Calculated properties

With r²SCAN+rVV10, we obtain for NaCl-type AlN with 12.5% Mg and 12.5% Ge substitution on the cation sublattice (stress-free, Al36Mg6Ge6N48 SQS supercell, one configuration) an effective coordination number of N of 5.9 and a mean bond length of N of 2.036 Å.
With r²SCAN, we obtain for a free-standing 0.74 nm diameter [2-1-10] nanowire of Cu2Al3 (space group P-3m1) (12 atoms per repeat, as Al7Cu5) a share of the bulk's bonds lost in the ideal cut (bonds of up to 3 Å) of 33 % and a share of undercoordinated atoms in the ideal cut of 83 %.
Calculations on the Be_Si–P_C pair in 4H-SiC (ground-state configuration in each charge state) with r²SCAN (remark: the spin is unsure; not checked against measurements) yield a lowest principal value of the elastic dipole (positive if it expands the crystal) (charge +1, Fermi level at the valence band top) of 0.2 eV, a middle principal value of the elastic dipole (positive if it expands the crystal) (charge +1, Fermi level at the valence band top) of 14.3 eV and a highest principal value of the elastic dipole (positive if it expands the crystal) (charge +1, Fermi level at the valence band top) of 17.7 eV.
With r²SCAN+rVV10, we obtain for Ta(NMe2)5 adsorbed on bare β-Si3N4(0001) (coverage 0.67 per nm², intact) (remark: the surface is metastable, as it has a lower form; at best metastable, as a reacted form is lower in r2SCAN+rVV10) a shortest bond from adsorbate Ta to surface N of 2.19 Å, a shortest bond from adsorbate N to surface Si of 1.85 Å, a largest change in Ta-N bond length on adsorption of 0.334 Å, a largest change in C-H bond length on adsorption of 0.073 Å and a largest change in C-N bond length on adsorption of 0.050 Å.
With LAK on r²SCAN geometries, we obtain for an In atom (bonded to 6 O; 2.77 Å from the defect) at an O vacancy (charge 0; the missing O was bonded to 2 In and 2 Ga; nearest metals Ga at 1.0 Å, Ga at 2.2 Å, In at 2.2 Å, In at 2.8 Å and Ga at 3.2 Å) in amorphous In-Ga-O with In:Ga = 1:5 (remark: such values missed their lab check, which had only other elements; a learned potential made the glass) a quadrupole coupling C_Q of ¹¹⁵In of -195 MHz.
Calculations on a Pca2_1 HfO2(111) ferroelectric capacitor with Au(111) electrodes under short-circuit boundary conditions (t = 6 cation planes, fcc Au with in-plane lattice set to the film's, abrupt interfaces, single ferroelectric domain, cubic-fluorite reference for P, plane index counted from the interface P is directed away from) with r²SCAN+rVV10 (remark: not checked against measurements; the electrode is strained by up to 7.7%; an electrode reconstructed) yield an out-of-plane polar cation-anion offset in cation plane 1 of 0.13 Å, an out-of-plane polar cation-anion offset in cation plane 2 of 0.14 Å, an out-of-plane polar cation-anion offset in cation plane 3 of 0.15 Å, an out-of-plane polar cation-anion offset in cation plane 4 of 0.15 Å, an out-of-plane polar cation-anion offset in cation plane 5 of 0.15 Å and an out-of-plane polar cation-anion offset in cation plane 6 of 0.17 Å.
With r²SCAN, we obtain for Hf interstitial migration in cubic BAs (space group F-43m) (path: the lowest for long-range travel, charge +2) (remark: not checked against measurements) a migration barrier of 2.41 eV, a migration volume (positive if pressure raises the barrier) of 3.4 Å³, a slope of the migration barrier with tensile biaxial strain in the (001) plane (minimum over orientations) of -70 meV/%, a slope of the migration barrier with tensile biaxial strain in the (001) plane (maximum over orientations) of 2 meV/%, a slope of the migration barrier with tensile strain under uniaxial stress along [110] (minimum over orientations) of -212 meV/% and a slope of the migration barrier with tensile strain under uniaxial stress along [110] (maximum over orientations) of 143 meV/%.
Calculations on O diffusion along the Σ9 (221)[1-10] symmetric tilt grain boundary in fcc Ag with r²SCAN (remark: this method missed its lab check) yield a segregation energy from its most stable site in bulk Ag (negative if bound) of -0.66 eV.
With r²SCAN, we obtain for interstitial oxygen in amorphous indium gallium zinc oxide (In:Ga:Zn = 1:3:6) (remark: a learned potential made the glass; not checked against measurements, and a related check on crystals missed) a standard deviation over sites of the transition level (0/-2) of 0.15 eV.
Calculations on Cl substituting for Si at the metastable form of the coincidence interface of Si-terminated NiSi2(111) with N-terminated TiN(111) (substitutional solute on the Si sublattice at 1.2 Å from the interfacial plane, 0.88 nm² per solute, 7:12 supercell matching, rotation 10.9°, in-plane strain in TiN of -2.8% and -2.8%) with r²SCAN (remark: not checked against measurements; an idealized interface, with no sites tried inside the TiN; the clean interface may be only metastable; the solute relaxes over 1 Å off that site) yield a segregation energy from a substitutional site in bulk NiSi2 (negative if bound) of -1.27 eV.
Calculations on the aqueous equilibrium [Ge(HPO4)(OH)3]⁻ + H3PO4 + H2O ⇌ [Ge(H2PO4)2(OH)3(H2O)]⁻ (ligand, in any protonation state: phosphate) with r²SCAN-D4/SMD//B3LYP-D4 with 12 explicit outer waters (remark: not checked against measurements, and ωB97M-V/SMD's mean absolute error on binding constants is 2.5 log units) yield a log10 of the equilibrium constant at 25 °C of 6.7.
With r²SCAN, we obtain for an O atom (bonded to 1 In, 1 Ga and 1 Zn; 3.21 Å from the defect) at interstitial H (charge +1; as a hydroxyl; nearest metals Ga at 2.5 Å, In at 2.7 Å, Zn at 2.8 Å, Ga at 3.1 Å and In at 3.1 Å) in amorphous indium gallium zinc oxide with an atomic ratio of In:Ga:Zn = 3:2:1 (remark: not checked against measurements; a learned potential made the glass; includes a lasting rearrangement of the glass; without the cell's charged background, about 0.2 eV higher per unit of positive charge; with the core hole its sign may differ) an initial-state O 1s binding-energy shift (relative to its element's mean in the defect-free film) of 0.52 eV and an initial-state O 1s binding-energy shift (relative to the same atom without the defect) of 0.04 eV.
Calculations on an O atom (bonded to 1 In, 1 Ga and 1 Zn; 2.98 Å from the defect) at an O vacancy holding one H (charge -1; as H on metal; the missing O was bonded to 1 In, 1 Ga and 1 Zn; nearest metals Ga at 1.5 Å, In at 1.8 Å, Zn at 2.3 Å, In at 3.4 Å and Ga at 3.6 Å) in amorphous indium gallium zinc oxide with an atomic ratio of In:Ga:Zn = 1:4:1 with r²SCAN (remark: such values missed their lab check; a learned potential made the glass; metals trap two of the electrons, and in HSE06 such forms are almost never as stable as charge +1) yield a quadrupole coupling C_Q of ¹⁷O of 4.85 MHz and a field-gradient asymmetry η of 0.54.
Calculations on an O atom (bonded to 1 In, 1 Ga and 1 Zn; 3.69 Å from the defect) at interstitial H (charge +1; as a hydroxyl; nearest metals Zn at 2.4 Å, Zn at 2.6 Å, Zn at 2.8 Å, Ga at 2.9 Å and In at 3.0 Å) in amorphous indium gallium zinc oxide with an atomic ratio of In:Ga:Zn = 1:1:2 with r²SCAN (remark: not checked against measurements; a learned potential made the glass; includes a lasting rearrangement of the glass; without the cell's charged background, about 0.2 eV higher per unit of positive charge; with the core hole its sign may differ) yield an initial-state O 1s binding-energy shift (relative to its element's mean in the defect-free film) of -0.21 eV and an initial-state O 1s binding-energy shift (relative to the same atom without the defect) of 0.12 eV.
With RPBE//r²SCAN+rVV10, we obtain for the etch step F(g) → F (on its neighbour Si), with the surface's Si-Si parted (the first reaction of F• near the C-Si back bond of (*Si)CF3; once the site has reacted with 2 F2; C in place of the reacting Si atom) on Si(100)-(2×1), with one F on each dimer atom (1.18 nm² cell) (remark: not checked against measurements) a reaction energy (from the separated reactants to the product) of -3.11 eV.
With r²SCAN+rVV10 on rev-vdW-DF2 geometries, we obtain for an ordered monolayer of the sulfonic acid C4H10O3S (R-SO3H → RSO3* + ½ H2, R = butyl) on uncoated NiAl(110) substrate (remark: not checked against measurements; a small difference, which magnifies errors) a reaction energy per added molecule (on going from 3.46 to 4.33 per nm², negative if favourable) of -1.9 eV.
Calculations on an interstitially incorporated O2 molecule in amorphous indium-zinc oxide (In:Zn molar ratio of 1:1) (relative to O2 in the gas phase, Fermi level at the CBM, averaged over positions next to voids) with DD-PBE0 (remark: a learned potential made the glass; not checked against measurements, and a related check on crystals missed; without dispersion) yield a formation energy (charge 0) of 1.45 eV.
Calculations on the aqueous cleavage of the Si-N bond of Si(NH2)2F-NHSiH3 (a cluster model of silicon nitride) by HF2⁻ (6 further explicit waters, etchant at 1 mol/L, associative path) with ωB97M-V/SMD//B3LYP-D4 (remark: this method missed its lab check) yield a Gibbs energy of the third intermediate relative to the separated reactants (adduct, 25 °C) of -44.9 kJ/mol, a Gibbs energy of the fourth transition state relative to the separated reactants (2 H transfers, 25 °C) of -7.3 kJ/mol, a Gibbs energy of the fourth intermediate relative to the separated reactants (adduct, 25 °C) of -19.9 kJ/mol and a Gibbs energy of the fifth transition state relative to the separated reactants (Si-N breaks, 25 °C) of -1.7 kJ/mol.
With HSE06 ΔSCF on r²SCAN+rVV10 geometries, we obtain for an O atom (in OH; bonded to H, and to In of the surface) of the adsorbed product of the step H2O → OH* + H* (H2O dissociates at a bond to H) on bare InAs(110) (coverage 0.64 per nm²) (remark: not checked against measurements; the product may have lower forms) a core-level O 1s binding-energy shift (relative to O bonded to 2 H in gaseous H2O) of -5.53 eV.
With PBE0-D3(BJ)//ωB97X-D3(BJ), we obtain for the gas-phase DEA channel WOCl4(py) + e⁻ → WOCl4⁻ + py (py: pyridine) (remark: not checked against measurements) a thermochemical threshold energy at 0 K of -2.56 eV.
With r²SCAN with semicore states, we obtain for an O atom (bonded to 2 Ga and 1 Zn at 1.83 to 1.98 Å) in amorphous Ga-Zn oxide (Ga:Zn = 1:1) (defect-free, quenched sample 5) (remark: such values missed their lab check; a learned potential made the glass) a quadrupole coupling C_Q of ¹⁷O of 5.34 MHz.
Calculations on the P_Si–P_Si pair in sinoite (Si2N2O) (ground-state configuration in each charge state) with HSE (remark: not checked against measurements) yield a change in formation energy at a hydrostatic volume change of -1.5% (charge 0) of -18 meV, a change in formation energy at a hydrostatic volume change of +1.5% (charge 0) of 24 meV, a change in formation energy at -2% biaxial strain in the (001) plane (charge 0) of 77 meV, a change in formation energy at +2% biaxial strain in the (001) plane (charge 0) of -59 meV, a change in formation energy at -1% strain under uniaxial stress along [100] (charge 0) of -52 meV and a change in formation energy at +1% strain under uniaxial stress along [100] (charge 0) of 49 meV.
Calculations on a •O=Al2 center near the interface of a-Al2O3 with single-layer WSe2 (1.3 Å into the amorphous Al2O3 from interface 1, total charge 0, reaction: O-H + H′2 → O-H′ + HH′) with r²SCAN+rVV10 + harmonic transition-state theory (remark: one path at one site in one model; only H's modes are counted; no tunnelling; not checked against measurements) yield a kinetic isotope effect on the forward rate, hydrogen over deuterium (at 125 °C) of 4.7, a kinetic isotope effect on the forward rate, hydrogen over deuterium (at 400 °C) of 3.3, a kinetic isotope effect on the reverse rate, hydrogen over deuterium (at 125 °C) of 4.7 and a kinetic isotope effect on the reverse rate, hydrogen over deuterium (at 400 °C) of 3.3.
Calculations on Li/Si co-doped zinc-blende AlN (2.08% Li and 4.17% Si, as fractions of cation sites) (stress-free, Al45Si2LiN48 SQS supercell, one configuration) with r²SCAN+rVV10 yield a mean Bader charge of Al of 2.49 e, a mean Bader charge of Li of 0.87 e, a mean Bader charge of Si of 3.14 e and a mean Bader charge of N of -2.49 e.